Relaxed structures from a DFT study of CoSi (P213); B20 structure, in tension along [111]

They can include metastable forms, forms that only their symmetry keeps from distorting, and reference structures, such as a clean host or a free molecule. Many lattices were held, and may come from another functional.

The crystal (CoSi), relaxed in r2SCAN with its tensile strain held at 1% and its other strains free:
{"group": "R3", "cell": {"a": 6.178, "c": 7.663}, "sites": [["Co", "3a", 0, 0, 0.8545], ["Co", "9b", 0.0976, 0.6941, 0.0488], ["Si", "3a", 0, 0, 0.1561], ["Si", "9b", 0.042, 0.2707, 0.6144]]}

The crystal (CoSi), relaxed in r2SCAN with its tensile strain held at 2.5% and its other strains free:
{"group": "R3", "cell": {"a": 6.155, "c": 7.777}, "sites": [["Co", "3a", 0, 0, 0.8547], ["Co", "9b", 0.0982, 0.6938, 0.049], ["Si", "3a", 0, 0, 0.1559], ["Si", "9b", 0.0423, 0.2704, 0.6141]]}

The crystal (CoSi), relaxed in r2SCAN with its tensile strain held at 5% and its other strains free:
{"group": "R3", "cell": {"a": 6.117, "c": 7.966}, "sites": [["Co", "3a", 0, 0, 0.8551], ["Co", "9b", 0.0991, 0.6933, 0.0494], ["Si", "3a", 0, 0, 0.1557], ["Si", "9b", 0.0428, 0.2701, 0.6136]]}

The crystal (CoSi), relaxed in r2SCAN with its tensile strain held at 7.5% and its other strains free:
{"group": "R3", "cell": {"a": 6.08, "c": 8.156}, "sites": [["Co", "3a", 0, 0, 0.8552], ["Co", "9b", 0.0999, 0.6931, 0.0499], ["Si", "3a", 0, 0, 0.1559], ["Si", "9b", 0.0432, 0.2701, 0.6131]]}

The crystal (CoSi), relaxed in r2SCAN with its tensile strain held at 10% and its other strains free:
{"group": "R3", "cell": {"a": 6.046, "c": 8.346}, "sites": [["Co", "3a", 0, 0, 0.8554], ["Co", "9b", 0.1004, 0.693, 0.0503], ["Si", "3a", 0, 0, 0.1564], ["Si", "9b", 0.0436, 0.2703, 0.6125]]}

The crystal (CoSi), relaxed in r2SCAN with its tensile strain held at 12.5% and its other strains free:
{"group": "R3", "cell": {"a": 6.01, "c": 8.536}, "sites": [["Co", "3a", 0, 0, 0.8557], ["Co", "9b", 0.1007, 0.6929, 0.0505], ["Si", "3a", 0, 0, 0.1571], ["Si", "9b", 0.0438, 0.2704, 0.6119]]}

The crystal (CoSi), relaxed in r2SCAN with its tensile strain held at 15% and its other strains free:
{"group": "R3", "cell": {"a": 5.978, "c": 8.725}, "sites": [["Co", "3a", 0, 0, 0.8563], ["Co", "9b", 0.1007, 0.6926, 0.0507], ["Si", "3a", 0, 0, 0.1581], ["Si", "9b", 0.0439, 0.2705, 0.6112]]}

The crystal (CoSi), relaxed in r2SCAN with its tensile strain held at 17.5% and its other strains free:
{"group": "R3", "cell": {"a": 5.945, "c": 8.915}, "sites": [["Co", "3a", 0, 0, 0.8574], ["Co", "9b", 0.1004, 0.6924, 0.0508], ["Si", "3a", 0, 0, 0.1592], ["Si", "9b", 0.0439, 0.2706, 0.6104]]}

The crystal (CoSi), relaxed in r2SCAN with its tensile strain held at 20% and its other strains free:
{"group": "R3", "cell": {"a": 5.916, "c": 9.105}, "sites": [["Co", "3a", 0, 0, 0.8588], ["Co", "9b", 0.0999, 0.6922, 0.0508], ["Si", "3a", 0, 0, 0.1606], ["Si", "9b", 0.0436, 0.2705, 0.6094]]}

The crystal (CoSi), relaxed in r2SCAN with its tensile strain held at 22.5% and its other strains free:
{"group": "R3", "cell": {"a": 5.885, "c": 9.294}, "sites": [["Co", "3a", 0, 0, 0.8604], ["Co", "9b", 0.0994, 0.6923, 0.0508], ["Si", "3a", 0, 0, 0.1621], ["Si", "9b", 0.0431, 0.2701, 0.6083]]}

The crystal (CoSi), relaxed in r2SCAN with its tensile strain held at 27.5% and its other strains free:
{"group": "R3", "cell": {"a": 5.823, "c": 9.674}, "sites": [["Co", "3a", 0, 0, 0.8616], ["Co", "9b", 0.0982, 0.6937, 0.051], ["Si", "3a", 0, 0, 0.1671], ["Si", "9b", 0.0415, 0.269, 0.6061]]}

The crystal (CoSi), relaxed in r2SCAN with its tensile strain held at 30% and its other strains free:
{"group": "R3", "cell": {"a": 5.786, "c": 9.863}, "sites": [["Co", "3a", 0, 0, 0.8586], ["Co", "9b", 0.0982, 0.6963, 0.0509], ["Si", "3a", 0, 0, 0.1726], ["Si", "9b", 0.0417, 0.2688, 0.6053]]}

The crystal (CoSi), relaxed in r2SCAN with its tensile strain held at 25% and its other strains free:
{"group": "R3", "cell": {"a": 5.853, "c": 9.484}, "sites": [["Co", "3a", 0, 0, 0.8601], ["Co", "9b", 0.0989, 0.693, 0.0509], ["Si", "3a", 0, 0, 0.1647], ["Si", "9b", 0.0427, 0.2699, 0.6075]]}

The crystal (CoSi), relaxed in PBEsol with its tensile strain held at 1% and its other strains free:
{"group": "R3", "cell": {"a": 6.189, "c": 7.675}, "sites": [["Co", "3a", 0, 0, 0.8544], ["Co", "9b", 0.0976, 0.6941, 0.0488], ["Si", "3a", 0, 0, 0.1564], ["Si", "9b", 0.0425, 0.271, 0.6143]]}

The crystal (CoSi), relaxed in PBEsol with its tensile strain held at 2.5% and its other strains free:
{"group": "R3", "cell": {"a": 6.165, "c": 7.789}, "sites": [["Co", "3a", 0, 0, 0.8547], ["Co", "9b", 0.0982, 0.6938, 0.049], ["Si", "3a", 0, 0, 0.1562], ["Si", "9b", 0.0427, 0.2708, 0.614]]}

The crystal (CoSi), relaxed in PBEsol with its tensile strain held at 5% and its other strains free:
{"group": "R3", "cell": {"a": 6.126, "c": 7.979}, "sites": [["Co", "3a", 0, 0, 0.855], ["Co", "9b", 0.0991, 0.6932, 0.0494], ["Si", "3a", 0, 0, 0.156], ["Si", "9b", 0.0432, 0.2707, 0.6136]]}

The crystal (CoSi), relaxed in PBEsol with its tensile strain held at 7.5% and its other strains free:
{"group": "R3", "cell": {"a": 6.089, "c": 8.169}, "sites": [["Co", "3a", 0, 0, 0.855], ["Co", "9b", 0.0997, 0.6929, 0.0498], ["Si", "3a", 0, 0, 0.1563], ["Si", "9b", 0.0437, 0.2709, 0.6131]]}

The crystal (CoSi), relaxed in PBEsol with its tensile strain held at 10% and its other strains free:
{"group": "R3", "cell": {"a": 6.054, "c": 8.359}, "sites": [["Co", "3a", 0, 0, 0.8549], ["Co", "9b", 0.1003, 0.6928, 0.0502], ["Si", "3a", 0, 0, 0.1568], ["Si", "9b", 0.0442, 0.2712, 0.6126]]}

The crystal (CoSi), relaxed in PBEsol with its tensile strain held at 12.5% and its other strains free:
{"group": "R3", "cell": {"a": 6.018, "c": 8.549}, "sites": [["Co", "3a", 0, 0, 0.8549], ["Co", "9b", 0.1007, 0.6928, 0.0505], ["Si", "3a", 0, 0, 0.1575], ["Si", "9b", 0.0445, 0.2714, 0.6121]]}

The crystal (CoSi), relaxed in PBEsol with its tensile strain held at 15% and its other strains free:
{"group": "R3", "cell": {"a": 5.985, "c": 8.739}, "sites": [["Co", "3a", 0, 0, 0.8551], ["Co", "9b", 0.1008, 0.6927, 0.0507], ["Si", "3a", 0, 0, 0.1586], ["Si", "9b", 0.0448, 0.2717, 0.6115]]}

The crystal (CoSi), relaxed in PBEsol with its tensile strain held at 17.5% and its other strains free:
{"group": "R3", "cell": {"a": 5.952, "c": 8.929}, "sites": [["Co", "3a", 0, 0, 0.8555], ["Co", "9b", 0.1006, 0.6925, 0.0507], ["Si", "3a", 0, 0, 0.1598], ["Si", "9b", 0.045, 0.2719, 0.6108]]}

The crystal (CoSi), relaxed in PBEsol with its tensile strain held at 20% and its other strains free:
{"group": "R3", "cell": {"a": 5.919, "c": 9.119}, "sites": [["Co", "3a", 0, 0, 0.8562], ["Co", "9b", 0.1003, 0.6923, 0.0507], ["Si", "3a", 0, 0, 0.1612], ["Si", "9b", 0.0451, 0.2721, 0.6102]]}

The crystal (CoSi), relaxed in PBEsol with its tensile strain held at 22.5% and its other strains free:
{"group": "R3", "cell": {"a": 5.888, "c": 9.309}, "sites": [["Co", "3a", 0, 0, 0.8571], ["Co", "9b", 0.0998, 0.6922, 0.0507], ["Si", "3a", 0, 0, 0.1627], ["Si", "9b", 0.0449, 0.272, 0.6094]]}

The crystal (CoSi), relaxed in PBEsol with its tensile strain held at 27.5% and its other strains free:
{"group": "R3", "cell": {"a": 5.822, "c": 9.689}, "sites": [["Co", "3a", 0, 0, 0.8581], ["Co", "9b", 0.0987, 0.6933, 0.0509], ["Si", "3a", 0, 0, 0.1662], ["Si", "9b", 0.0437, 0.2711, 0.6077]]}

The crystal (CoSi), relaxed in PBEsol with its tensile strain held at 30% and its other strains free:
{"group": "R3", "cell": {"a": 5.783, "c": 9.879}, "sites": [["Co", "3a", 0, 0, 0.8555], ["Co", "9b", 0.0989, 0.6958, 0.0509], ["Si", "3a", 0, 0, 0.1706], ["Si", "9b", 0.0439, 0.271, 0.6071]]}

The crystal (CoSi), relaxed in PBEsol with its tensile strain held at 25% and its other strains free:
{"group": "R3", "cell": {"a": 5.853, "c": 9.499}, "sites": [["Co", "3a", 0, 0, 0.8563], ["Co", "9b", 0.0995, 0.6931, 0.0508], ["Si", "3a", 0, 0, 0.1652], ["Si", "9b", 0.0448, 0.2718, 0.6087]]}

The crystal (CoSi), relaxed in RPBE with its tensile strain held at 1% and its other strains free:
{"group": "R3", "cell": {"a": 6.285, "c": 7.794}, "sites": [["Co", "3a", 0, 0, 0.8553], ["Co", "9b", 0.097, 0.693, 0.0485], ["Si", "3a", 0, 0, 0.1565], ["Si", "9b", 0.0425, 0.2709, 0.6143]]}

The crystal (CoSi), relaxed in RPBE with its tensile strain held at 2.5% and its other strains free:
{"group": "R3", "cell": {"a": 6.26, "c": 7.91}, "sites": [["Co", "3a", 0, 0, 0.8556], ["Co", "9b", 0.0975, 0.6927, 0.0487], ["Si", "3a", 0, 0, 0.1563], ["Si", "9b", 0.0428, 0.2707, 0.614]]}

The crystal (CoSi), relaxed in RPBE with its tensile strain held at 5% and its other strains free:
{"group": "R3", "cell": {"a": 6.221, "c": 8.103}, "sites": [["Co", "3a", 0, 0, 0.856], ["Co", "9b", 0.0983, 0.6923, 0.0491], ["Si", "3a", 0, 0, 0.1561], ["Si", "9b", 0.0432, 0.2706, 0.6135]]}

The crystal (CoSi), relaxed in RPBE with its tensile strain held at 7.5% and its other strains free:
{"group": "R3", "cell": {"a": 6.185, "c": 8.296}, "sites": [["Co", "3a", 0, 0, 0.8564], ["Co", "9b", 0.0988, 0.6919, 0.0494], ["Si", "3a", 0, 0, 0.1564], ["Si", "9b", 0.0436, 0.2706, 0.613]]}

The crystal (CoSi), relaxed in RPBE with its tensile strain held at 10% and its other strains free:
{"group": "R3", "cell": {"a": 6.151, "c": 8.489}, "sites": [["Co", "3a", 0, 0, 0.8569], ["Co", "9b", 0.0991, 0.6915, 0.0497], ["Si", "3a", 0, 0, 0.1569], ["Si", "9b", 0.044, 0.2707, 0.6124]]}

The crystal (CoSi), relaxed in RPBE with its tensile strain held at 12.5% and its other strains free:
{"group": "R3", "cell": {"a": 6.116, "c": 8.682}, "sites": [["Co", "3a", 0, 0, 0.8579], ["Co", "9b", 0.0992, 0.6908, 0.0498], ["Si", "3a", 0, 0, 0.1576], ["Si", "9b", 0.0443, 0.2708, 0.6117]]}

The crystal (CoSi), relaxed in RPBE with its tensile strain held at 15% and its other strains free:
{"group": "R3", "cell": {"a": 6.084, "c": 8.875}, "sites": [["Co", "3a", 0, 0, 0.8584], ["Co", "9b", 0.0989, 0.6911, 0.05], ["Si", "3a", 0, 0, 0.1588], ["Si", "9b", 0.0444, 0.2712, 0.6109]]}

The crystal (CoSi), relaxed in RPBE with its tensile strain held at 17.5% and its other strains free:
{"group": "R3", "cell": {"a": 6.049, "c": 9.068}, "sites": [["Co", "3a", 0, 0, 0.8597], ["Co", "9b", 0.0989, 0.6906, 0.0501], ["Si", "3a", 0, 0, 0.1597], ["Si", "9b", 0.0442, 0.2709, 0.6101]]}

The crystal (CoSi), relaxed in RPBE with its tensile strain held at 20% and its other strains free:
{"group": "R3", "cell": {"a": 6.018, "c": 9.26}, "sites": [["Co", "3a", 0, 0, 0.8603], ["Co", "9b", 0.0983, 0.6912, 0.0503], ["Si", "3a", 0, 0, 0.1611], ["Si", "9b", 0.0438, 0.2708, 0.6092]]}

The crystal (CoSi), relaxed in RPBE with its tensile strain held at 22.5% and its other strains free:
{"group": "R3", "cell": {"a": 5.983, "c": 9.453}, "sites": [["Co", "3a", 0, 0, 0.8616], ["Co", "9b", 0.0981, 0.691, 0.0503], ["Si", "3a", 0, 0, 0.1624], ["Si", "9b", 0.0432, 0.2702, 0.6083]]}

The crystal (CoSi), relaxed in RPBE with its tensile strain held at 27.5% and its other strains free:
{"group": "R3", "cell": {"a": 5.92, "c": 9.839}, "sites": [["Co", "3a", 0, 0, 0.862], ["Co", "9b", 0.0969, 0.693, 0.0506], ["Si", "3a", 0, 0, 0.167], ["Si", "9b", 0.0417, 0.2692, 0.6064]]}

The crystal (CoSi), relaxed in RPBE with its tensile strain held at 30% and its other strains free:
{"group": "R3", "cell": {"a": 5.878, "c": 10.032}, "sites": [["Co", "3a", 0, 0, 0.8591], ["Co", "9b", 0.0971, 0.6958, 0.0504], ["Si", "3a", 0, 0, 0.1724], ["Si", "9b", 0.0417, 0.2686, 0.6057]]}

The crystal (CoSi), relaxed in RPBE with its tensile strain held at 25% and its other strains free:
{"group": "R3", "cell": {"a": 5.951, "c": 9.646}, "sites": [["Co", "3a", 0, 0, 0.8608], ["Co", "9b", 0.0976, 0.6921, 0.0504], ["Si", "3a", 0, 0, 0.1652], ["Si", "9b", 0.043, 0.2701, 0.6076]]}
